Computed values

Sb substituting for Si in akimotoite (MgSiO3) (R-3) (1 in 8) was studied in r2SCAN+D3(BJ)-ATM, where its total spin magnetic moment of the cell equals 1 Bohr magnetons and its largest on-site spin moment equals 0.149 Bohr magnetons.
Within r²SCAN, a cobalt dopant on a zinc site in orthorhombic zinc silicon nitride (on 1 of 8 sublattice sites) is found to have a total spin magnetic moment of the cell of 3 Bohr magnetons and a largest on-site spin moment of 2.442 Bohr magnetons.